{"compound": "Al4BAs3Sb2", "space_group": "R3m", "method": "PBEsol", "lowest zone-center optical phonon frequency (negative if imaginary) [cm⁻¹]": 37.73}
{"compound": "CdMg2O4Zn", "space_group": "P-4m2, #115", "system": "at 2 GPa", "method": "HSE06", "calculated smallest direct gap [eV]": 2.951}
{"compound": "Mg2HfZn6", "space_group": "P6/mmm", "method": "SevenNet-l3i5 (machine-learned potential)", "Voigt–Reuss–Hill shear modulus [GPa]": 19.82, "Young's modulus (Voigt–Reuss–Hill average) [GPa]": 54.19, "single-crystal elastic constant C11 [GPa]": 109.3, "single-crystal elastic constant C12 [GPa]": 64.64, "single-crystal elastic constant C13 [GPa]": 46.18, "single-crystal elastic constant C33 [GPa]": 87.22}
{"compound": "delafossite YCuO2", "space_group": "R-3m", "method": "HSE06", "V/N [Å^3/atom]": 15.3}
{"compound": "GaOPS3", "space_group": "P1, #1", "system": "-2.4% uniaxial strain along [001]", "method": "r²SCAN", "strain energy per atom [meV per atom]": 1.224, "uniaxial stress σ (positive in tension) [GPa]": -0.757}
{"compound": "AgSi3Sr", "space_group": "I4mm, #107", "method": "HSE06", "lowest zone-center optical phonon frequency (negative if imaginary) [cm⁻¹]": 104.0}
{"compound": "Ag2HgSe3SiTe", "space_group": "Cm, #8", "method": "PBEsol", "lowest zone-center optical phonon frequency (negative if imaginary) [cm⁻¹]": 15.64}
{"compound": "AgBi3S6", "space_group": "P-1, #2", "method": "PET-OMAD-S (machine-learned potential)", "lowest zone-center optical phonon frequency (negative if imaginary) [cm⁻¹]": 35.23}
{"compound": "N5Ta3VZr", "space_group": "P3m1, #156", "method": "PBEsol", "electronic DOS in a window of about ±0.2 eV centered on the Fermi energy [states/eV per atom]": 0.235, "Voigt–Reuss–Hill shear modulus [GPa]": 222.3, "Young's modulus (Voigt–Reuss–Hill average) [GPa]": 543.3, "single-crystal elastic constant C11 [GPa]": 603.0, "single-crystal elastic constant C12 [GPa]": 191.0, "single-crystal elastic constant C13 [GPa]": 136.6}
{"compound": "O4S3Y4", "space_group": "Amm2, #38", "method": "PBEsol", "m_h* (harmonic average over directions) [m₀]": 0.871, "Voigt–Reuss–Hill shear modulus [GPa]": 48.23, "Young's modulus (Voigt–Reuss–Hill average) [GPa]": 125.1, "Poisson's ratio (Hill)": 0.297, "speed of sound (longitudinal, polycrystalline) [km/s]": 5.935}
{"compound": "Br2CdI2Pb", "space_group": "C2/m, #12", "method": "LDA", "enthalpy of formation [eV atom⁻¹]": -1.05}
{"compound": "Cs2Al2As2S", "space_group": "C2/m", "system": "at 4 GPa", "method": "HSE06", "V/N [Å^3/atom]": 26.6}
{"compound": "MgO2Zn", "space_group": "R3m, #160", "system": "at 10 GPa", "method": "PET-MAD-S 1.6+D3(BJ) (machine-learned potential)", "directionally averaged lattice thermal conductivity κ_L at 300 K [W m-1 K-1]": 43.98, "in-plane (⊥ c) lattice thermal conductivity at 300 K [W m-1 K-1]": 49.90, "lattice thermal conductivity κ_L along c at 300 K [W m-1 K-1]": 32.15, "mean κ_lat of the monoisotopic crystal at T = 300 K [W m-1 K-1]": 48.23}
{"compound": "BaB2PbO6", "space_group": "R-3", "method": "r²SCAN", "remark": "without LO-TO splitting", "highest phonon wavenumber at q = 0 (without LO–TO splitting) [cm⁻¹]": 1213}
{"compound": "NiRh2Sc", "space_group": "P4/mmm, #123", "method": "PBEsol", "Debye temperature derived from elastic moduli [K]": 427.4}
{"compound": "Ag2HgGeS4", "space_group": "I-4", "method": "PBEsol", "enthalpy of formation [eV atom⁻¹]": -0.25}
{"compound": "AgAuBa2O4", "space_group": "C2/m, #12", "method": "PBEsol", "remark": "doubtful", "average ε_∞": 7.670, "polarization-averaged long-wavelength refractive index": 2.769}
{"compound": "BaSiSr", "space_group": "F-43m, #216", "method": "HSE06", "electron band mass [m₀]": 1.02}
{"compound": "Al7Pt4Sn", "space_group": "P-43m, #215", "method": "PBEsol", "enthalpy of formation [eV atom⁻¹]": -0.82}
{"compound": "ZrV2C2", "space_group": "R-3m", "method": "r²SCAN", "remark": "without LO-TO splitting", "highest phonon wavenumber at q = 0 (without LO–TO splitting) [cm⁻¹]": 602}
{"compound": "K2LiAlH6", "space_group": "Fm-3m", "method": "DD-PBE0", "calculated E_gap [eV]": 4.63}
{"compound": "CuIr2Rh", "space_group": "I-4m2, #119", "method": "SCAN", "electronic DOS in a window of about ±0.2 eV centered on the Fermi energy [states/eV per atom]": 0.926, "average v_F [10⁵ m/s]": 3.945}
{"compound": "BaHfPSb", "space_group": "Cm, #8", "method": "SevenNet-l3i5 (machine-learned potential)", "transverse elastic wave velocity in the polycrystal [km/s]": 1.982, "Debye temperature derived from elastic moduli [K]": 215.2}
{"compound": "CSiSn", "space_group": "Cm, #8", "method": "r²SCAN", "V/N [Å^3/atom]": 16.8}
{"compound": "AsLi2PSr2", "space_group": "P-6m2, #187", "method": "MACE-MPA-0 (machine-learned potential)", "single-crystal elastic constant C44 [GPa]": 30.65, "Poisson's ratio (Hill)": 0.215, "speed of sound (longitudinal, polycrystalline) [km/s]": 4.899, "transverse elastic wave velocity in the polycrystal [km/s]": 2.951, "Debye temperature derived from elastic moduli [K]": 341.0}
{"compound": "CuAl", "space_group": "P6/mmm", "method": "r²SCAN", "electronic DOS in a window of about ±0.2 eV centered on the Fermi energy [states/eV per atom]": 0.265}
{"compound": "Ni2V3", "space_group": "I4/mmm, #139", "system": "-1% uniaxial strain along [001]", "method": "vdW-DF3-opt1", "V/N [Å^3/atom]": 11.7}
{"compound": "BiPb2Sr", "space_group": "P4/mmm, #123", "method": "PBEsol", "bulk modulus B_0 [GPa]": 43}
{"compound": "Ca2O4Pd", "space_group": "Cmmm, #65", "method": "SevenNet-l3i5 (machine-learned potential)", "remark": "without LO-TO splitting", "highest phonon wavenumber at q = 0 (without LO–TO splitting) [cm⁻¹]": 496}
{"compound": "Al4PSb3", "space_group": "I-42m, #121", "system": "on the lattice of Al4AsSb3", "method": "r2SCAN+D3(BJ)", "calculated smallest direct gap [eV]": 1.406}
{"compound": "Hf6SeTe3", "space_group": "Amm2, #38", "method": "r2SCAN+rVV10", "calculated E_gap [eV]": 0.00}
{"compound": "Al2GaP2Sb", "space_group": "I-4m2, #119", "method": "SCAN", "electron band mass [m₀]": 0.37}